DFT results

At the DFT (r2SCAN) level, InZn3Ti4 (P4/mmm) shows a number of electrons in occupied 5p states per In atom of 3.0 and an In 5p-band center vs. E_F (occupied states) of -2.86 eV.
At the DFT (r2SCAN) level, SrAgHF6 (P-1) shows a number of electrons in occupied 4d states per Ag atom of 8.9, a centre of gravity of the occupied Ag 4d states with respect to the top of the valence band of -2.83 eV, a number of electrons in occupied 1s states per H atom of 0.3, a centre of gravity of the occupied H 1s states with respect to the top of the valence band of -5.62 eV, a number of electrons in occupied 2p states per F atom of 5.6 and a centre of gravity of the occupied F 2p states with respect to the top of the valence band of -1.85 eV.
According to DFT (r2SCAN), La3RuRh (P21/c) has a number of electrons in occupied 5d states per La atom of 2.1, a La 5d-band center vs. E_F (occupied states) of -1.86 eV, a number of electrons in occupied 4f states per La atom of 0.2, a La 4f-band center vs. E_F (occupied states) of -1.61 eV, a number of electrons in occupied 4d states per Ru atom of 7.4 and a Ru 4d-band center vs. E_F (occupied states) of -1.84 eV.
According to DFT (r2SCAN), InPt6Pd2 (P42/mnm) has a number of electrons in occupied 4d states per Pd atom of 9.3, a Pd 4d-band center vs. E_F (occupied states) of -2.81 eV, a number of electrons in occupied 5d states per Pt atom of 9.0, a Pt 5d-band center vs. E_F (occupied states) of -3.15 eV, a number of electrons in occupied 5s states per In atom of 1.0 and an In 5s-band center vs. E_F (occupied states) of -7.03 eV.
At the r2SCAN+rVV10 level, KTl3Cl4 (Cmmm) shows a number of electrons in occupied 3p states per K atom of 6.0, a centre of gravity of the occupied K 3p states with respect to the top of the valence band of -12.64 eV, a number of electrons in occupied 6s states per Tl atom of 1.9, a centre of gravity of the occupied Tl 6s states with respect to the top of the valence band of -3.74 eV, a number of electrons in occupied 6p states per Tl atom of 0.8 and a number of electrons in occupied 3p states per Cl atom of 5.5.
At the DFT (r2SCAN) level, Sn3Pb4Ce3 (Cmmm) shows a number of electrons in occupied 6p states per Pb atom of 2.3, a Pb 6p-band center vs. E_F (occupied states) of -2.34 eV, a number of electrons in occupied 5s states per Sn atom of 1.5, a Sn 5s-band center vs. E_F (occupied states) of -7.00 eV, a number of electrons in occupied 5p states per Sn atom of 2.5 and a Sn 5p-band center vs. E_F (occupied states) of -2.16 eV.
According to DFT (r2SCAN), Pt3CrLa2As4 (P-4m2) has a number of electrons in occupied 5d states per La atom of 2.1, a La 5d-band center vs. E_F (occupied states) of -3.20 eV, a number of electrons in occupied 4f states per La atom of 0.2, a La 4f-band center vs. E_F (occupied states) of -2.02 eV, a number of electrons in occupied 3d states per Cr atom of 5.0 and a Cr 3d-band center vs. E_F (occupied states) of -1.97 eV.
According to DFT (r2SCAN), Pt6BaSi4 (P1) has a number of electrons in occupied 5p states per Ba atom of 6.0, a Ba 5p-band center vs. E_F (occupied states) of -13.18 eV, a number of electrons in occupied 5d states per Pt atom of 9.0, a Pt 5d-band center vs. E_F (occupied states) of -3.82 eV, a number of electrons in occupied 3p states per Si atom of 2.8 and a Si 3p-band center vs. E_F (occupied states) of -4.21 eV.
At the r2SCAN+rVV10 level, C14H15Cl2N3Zn (P-1) shows a number of electrons in occupied 2p states per N atom of 3.3, a centre of gravity of the occupied N 2p states with respect to the top of the valence band of -5.32 eV, a number of electrons in occupied 1s states per H atom of 0.7, a centre of gravity of the occupied H 1s states with respect to the top of the valence band of -6.23 eV, a number of electrons in occupied 3d states per Zn atom of 10 and a centre of gravity of the occupied Zn 3d states with respect to the top of the valence band of -6.06 eV.
According to DFT (r2SCAN), EuNa2F6 (Amm2) has a number of electrons in occupied 5d states per Eu atom of 1.0, a centre of gravity of the occupied Eu 5d states with respect to the top of the valence band of -2.45 eV, a number of electrons in occupied 4f states per Eu atom of 5.9, a centre of gravity of the occupied Eu 4f states with respect to the top of the valence band of -1.57 eV, a number of electrons in occupied 2p states per F atom of 5.5 and a centre of gravity of the occupied F 2p states with respect to the top of the valence band of -1.36 eV.
At the DFT (r2SCAN) level, In2Zn3Ag8 (P2/m) shows a number of electrons in occupied 4d states per Ag atom of 9.8, an Ag 4d-band center vs. E_F (occupied states) of -5.09 eV, a number of electrons in occupied 3d states per Zn atom of 10, a Zn 3d-band center vs. E_F (occupied states) of -7.68 eV, a number of electrons in occupied 5s states per In atom of 1.3 and an In 5s-band center vs. E_F (occupied states) of -5.76 eV.
According to DFT (r2SCAN), HfBa4N4 (P-1) has a number of electrons in occupied 5p states per Ba atom of 5.9, a centre of gravity of the occupied Ba 5p states with respect to the top of the valence band of -12.69 eV, a number of electrons in occupied 5d states per Hf atom of 2.5, a centre of gravity of the occupied Hf 5d states with respect to the top of the valence band of -1.95 eV, a number of electrons in occupied 2p states per N atom of 4.5 and a centre of gravity of the occupied N 2p states with respect to the top of the valence band of -1.30 eV.
At the DFT (r2SCAN) level, AuPt4U (F-43m) shows a number of electrons in occupied 6d states per U atom of 2.8, a U 6d-band center vs. E_F (occupied states) of -3.51 eV, a number of electrons in occupied 5f states per U atom of 2.9, a U 5f-band center vs. E_F (occupied states) of -0.78 eV, a number of electrons in occupied 5d states per Pt atom of 8.9 and a Pt 5d-band center vs. E_F (occupied states) of -3.43 eV.
According to DFT (r2SCAN), MnLaSrN4 (P21/m) has a number of electrons in occupied 5d states per La atom of 1.4, a centre of gravity of the occupied La 5d states with respect to the top of the valence band of -2.36 eV, a number of electrons in occupied 4f states per La atom of 0.2, a centre of gravity of the occupied La 4f states with respect to the top of the valence band of -1.23 eV, a number of electrons in occupied 3d states per Mn atom of 4.9 and a centre of gravity of the occupied Mn 3d states with respect to the top of the valence band of -3.86 eV.
According to DFT (r2SCAN), Bi7Ba10Sb3O30 (P-1) has a number of electrons in occupied 5p states per Ba atom of 5.9, a centre of gravity of the occupied Ba 5p states with respect to the top of the valence band of -11.80 eV, a number of electrons in occupied 6s states per Bi atom of 1.5, a centre of gravity of the occupied Bi 6s states with respect to the top of the valence band of -8.56 eV, a number of electrons in occupied 6p states per Bi atom of 1.2 and a centre of gravity of the occupied Bi 6p states with respect to the top of the valence band of -4.69 eV.
According to DFT (r2SCAN), Zn5Tb4Ge6 (Cmc21) has a number of electrons in occupied 5d states per Tb atom of 2.3, a Tb 5d-band center vs. E_F (occupied states) of -2.95 eV, a number of electrons in occupied 3d states per Zn atom of 9.9, a Zn 3d-band center vs. E_F (occupied states) of -8.08 eV, a number of electrons in occupied 4s states per Ge atom of 1.5 and a Ge 4s-band center vs. E_F (occupied states) of -8.97 eV.